formula  symmetry  case  theory  remark  result
C  Fd-3m  Ge on C's site next to interstitial C, charge -1, spin 1/2, about Cs symmetry, nucleus: Ge with 5 C at 1.80 to 2.08 Å, part of the defect, 2.43 Å from the atom with the most spin  r²SCAN on HSE06 geometries  the isotropic part lacks core polarization  isotropic ⁷³Ge hyperfine coupling a -1.48 MHz; axial ⁷³Ge hyperfine coupling b (A∥ = a + 2b) -0.21 MHz
Y_Ti in a-Ti$_{47}$N$_{33}$O$_{20}$  -  mean across local environments, one per site  RPBE on r²SCAN geometries  not checked against measurements; a learned potential made the glass  substitution energy (against bulk Y and bulk Ti) 0.69 eV
zinc monoxide  -  complex of sulfur substituting for oxygen and sulfur substituting for oxygen (S$_{O}$–S$_{O}$), charge +1, spin 1/2, about Cs symmetry, nucleus: S with 4 Zn at 2.27 to 2.34 Å, part of the defect and with the most spin, mean of 2 alike  r²SCAN on HSE06 geometries  this charge is never the stable one  quadrupole coupling eQVzz/h of ³³S -14.1 MHz; net spin on the atom (in its Voronoi cell) 0.274 electrons
shorted metal-ferroelectric-metal structure of Pca2_1 HfO$_{2}$(111) with Ru(0001) as top and bottom electrodes  -  6 cation planes thick, hcp Ru strained to fit the film, abrupt single-domain model, polarization counted from cubic fluorite, with 1/2 F added for each outermost cation at its top interface  TASK on r²SCAN+rVV10 geometries  not checked against measurements  difference between the polarities in the two interfaces' mean electron barrier (polarized up minus down) -0.27 eV
gas-phase electron-impact dissociative ionization WCl$_{5}$(NiPr$_{2}$) + e⁻ → Cl⁺ + WCl$_{4}$(NiPr$_{2}$) + 2e⁻  -  -  B2GP-PLYP-D3(BJ)//ωB97X-D3(BJ)  not checked against measurements  thermochemical threshold energy at 0 K 15.01 eV
gaseous PdCl  -  name: palladium monochloride  binary-encounter-Bethe (BEB) theory on G0W0 levels//ωB97X-D3(BJ)  not checked against measurements  total electron-impact ionization cross section at 10 eV 0.0395 Å²; total electron-impact ionization cross section at 12 eV 0.764 Å²; total electron-impact ionization cross section at 15 eV 2.44 Å²; total electron-impact ionization cross section at 20 eV 4.76 Å²; total electron-impact ionization cross section at 30 eV 7.62 Å²; total electron-impact ionization cross section at 50 eV 9.81 Å²
AlN (P63mc) with O on 2.78% of the N sites (1.3×10²¹ cm⁻³)  -  periodic array of neutral dopants, at the undoped r2SCAN lattice, no spin-orbit coupling  TASK on r²SCAN geometries  the same calculation in HSE06 missed its lab check  rise of the absorption edge (undoped host with as many electrons in rigid bands) 0.928 eV; optical effective mass (undoped host with as many electrons in rigid bands) 0.495 m_e; unscreened plasma energy (undoped host with as many electrons in rigid bands) 1.93 eV
NbN  P-6m2  C trapped at a vacancy of N, C next to 6 Nb and 2 N, including the vacancy's formation, C taken from diamond, removed N referred to the pure element  RPBE on rescaled r²SCAN geometries  not checked against measurements  solution energy (without zero-point energy) 1.14 eV
elemental silicon  -  strontium substitutional (Sr$_{Si}$), 1E20 defects/cm3, defect charge +1 e, 1 unpaired e⁻, Sr relaxed away from the ideal site, free-carrier scattering not included  r²SCAN + T-matrix and Boltzmann transport  this method missed its lab check on dopants that give free carriers; leaves out scattering by the defect's spin or reorientation; rough, as its spin state depends on the k-points; rough, as an atom is too loosely held to be harmonic  lattice thermal conductivity at 200 K 59.1 W/(m K); lattice thermal conductivity at 400 K 38.3 W/(m K); lattice thermal conductivity at 600 K 29.7 W/(m K)
tetragonal hafnium(IV) silicate  I4$_{1}$/amd, #141  complex of yttrium substituting for hafnium and the hydrogen interstitial (Y$_{Hf}$–H$_{i}$), charge +1, spin 1/2, about C1 symmetry, nucleus: O with 1 Si at 1.66 Å and 2 Hf at 2.20 to 2.26 Å, 2.43 Å from the atom with the most spin  PBEsol on HSE06 geometries  -  isotropic ¹⁷O hyperfine coupling a -19.7 MHz; axial ¹⁷O hyperfine coupling b (A∥ = a + 2b) -33.3 MHz; quadrupole coupling eQVzz/h of ¹⁷O 2.54 MHz; net spin on the atom (in its Voronoi cell) 0.213 electrons
amorphous Ga-Zn-O with Ga:Zn = 2:1  -  O atom (bonded to 2 Ga and 1 Zn; 3.19 Å from the defect) at interstitial H (charge +1; as a hydroxyl; nearest metals Ga at 2.4 Å, Zn at 2.5 Å, Ga at 2.5 Å, Ga at 2.6 Å and Zn at 3.3 Å)  LAK on r²SCAN geometries  such values missed their lab check; a learned potential made the glass  quadrupole coupling C_Q of ¹⁷O 4.92 MHz
Ta(CH$_{3}$)$_{3}$Cl$_{2}$···CF$_{3}$ pre-reaction complex for gas-phase abstraction leading to Ta(CH$_{2}$)(CH$_{3}$)$_{2}$Cl$_{2}$ + CHF$_{3}$  -  multiplicity = 2  PBE0-D3(BJ)//ωB97X-D3(BJ)  not checked against measurements  enthalpy at 298 K relative to the separated reactants -4.2 kJ/mol
monoclinic HfO2  P21/c  Nb on Hf's site next to interstitial N, charge -1, spin 1/2, about C1 symmetry, nucleus: Hf with 7 O at 2.05 to 2.24 Å, 4.09 Å from the atom with the most spin  PBEsol on HSE06 geometries  hardly checked against measurements for such a metal; this charge is never the stable one; the isotropic part lacks core polarization  isotropic ¹⁷⁷Hf hyperfine coupling a 7.38 MHz; axial ¹⁷⁷Hf hyperfine coupling b (A∥ = a + 2b) 0.70 MHz
cubic aluminium antimonide  F$\bar{4}$3m, #216  under uniaxial tension along [111], all other stress components relaxed  r²SCAN  -  lowest phonon frequency (over a small supercell's wavevectors without the translations, negative if imaginary, at 15% tensile strain) 1.99 THz
bare Cu(111)  -  Ti atom (bonded to 4 N, and to Cu of the surface) of intact adsorbed Ti(NMe2)4, coverage 0.67 per nm²  r²SCAN ΔSCF on r²SCAN+rVV10 geometries  its lab check passed, but had no case like this; its calibration, in a metal, may not carry over; less sure for a transition metal in a compound  core-level Ti 2p3/2 binding energy (from the Fermi level, calibrated to one measured line) 455.52 eV
MgO  Fm-3m  Sc on Mg's site next to a vacancy of Mg, charge +1, spin 1, about C2v symmetry, nucleus: Mg with 6 O at 2.06 to 2.12 Å, 2.12 Å from the atom with the most spin  PBEsol on HSE06 geometries  HSE06, which gave the structure, may spread the hole too far  quadrupole coupling eQVzz/h of ²⁵Mg -0.52 MHz; net spin on the atom (in its Voronoi cell) -0.006 electrons
bilayer of α-In2Se3-type In2Te3 (fourfold side down) in AbBcA BaAcB stacking  -  stacking order: bottom → top, anions: uppercase  optB86b-vdW  not checked against measurements; rough, as the gap is nearly or fully closed; a layer's own planes slip at some shifts, so it may keep its form only by symmetry  calculated band gap 0.04 eV
AlH(CH$_{3}$)$_{2}$ on the Al-terminated RuAl(100) surface with a precoverage of 3.1 Cp per nm²  -  in-plane cell area 1.61 nm²  rev-vdW-DF2  this method missed its lab check on clean surfaces; an adsorbed state may be short-lived  adsorption energy (negative if bound) -1.00 eV
Ta2C  P-3m1  Na migration by the vacancy mechanism, on Ta's site, paired with a vacancy of Ta  optB86b-vdW on r²SCAN geometries  not checked against measurements  solute-vacancy binding energy (positive if they attract) 1.33 eV
(010)-oriented monoclinic HfO$_{2}$ between two (001)-oriented TiN electrodes  -  Hf atom (bonded to 4 O at 2.04 to 2.17 Å, 1 C at 2.07 Å and 1 N at 2.32 Å; bonded to the added C; 2.3 Å into the monoclinic HfO2(010) from the electrode's outer plane) at interstitial C (2.1 Å into the monoclinic HfO2(010) from the electrode's outer plane) in a stack  r²SCAN  one small model of the interface; the stack has a lower, rebuilt form; includes a wider rearrangement of the stack; atoms move off their sites  Bader charge of Hf (ground state) 2.48 e; gain of electrons on the atom with a core hole (in the bands within about 1 eV of the Fermi level) 0.24
clean AlN(10$\bar{1}$0) surface  -  surface N atom (bonded to 3 Al, and to Si of the adsorbate; level with the adsorbate-free surface's top heavy atom; one of 2 alike) beside reacted Si2H6 (split into H4Si2 (on N) and 2 × H (on Al)), coverage = 1.08/nm2  PBEsol ΔSCF on r²SCAN+rVV10 geometries  its lab check passed, but had no case like this; other products may be lower  core-level N 1s binding energy (from the vacuum level of the adsorbate-free surface, calibrated to one measured line) 402.36 eV; core-level N 1s binding-energy shift (relative to the substrate's own line) 1.00 eV
Pca2₁ Hf$_{0.5}$Zr$_{0.5}$O$_{2}$ with 12.5% Ga on cation sites, compensated by vacancies on 3.12% of O sites  -  in-plane lattice fixed to the polar phase's (111) plane at 0% biaxial strain, most stable orientation of this phase, one Hf$_{14}$Zr$_{14}$Ga$_{4}$O$_{62}$ special quasirandom structure  PBEsol  not checked against measurements  shortest edge of the pseudocubic cell 5.010 Å; middle edge of the pseudocubic cell 5.069 Å; longest edge of the pseudocubic cell 5.240 Å
MoO$_{2}$Br$_{2}$ adsorbed on Br-precovered (7.4 nm⁻²) Si-terminated Mo$_{3}$Si(110)  -  in-plane cell area 1.35 nm²  r²SCAN+rVV10//rev-vdW-DF2  the same calculation in rev-vdW-DF2 missed its lab check on clean surfaces; it may split as it lands; it binds differently on the clean surface  change in adsorption energy from the clean surface (positive if weaker) 3.18 eV
elementary step Ta(CH$_{3}$O)$_{2}$(NH$_{2}$)* → Ta(CH$_{3}$OH)(CH$_{3}$O)(NH)* on the N termination of ε-TaN(10$\bar{1}$1)  -  -  harmonic transition-state theory on RPBE//rev-vdW-DF2  -  log10 of the forward rate constant in s⁻¹ (200 °C) -2.3; log10 of the forward rate constant in s⁻¹ (300 °C) 0.3; log10 of the forward rate constant in s⁻¹ (400 °C) 2.1; log10 of the backward rate constant in s⁻¹ (300 °C) 8.9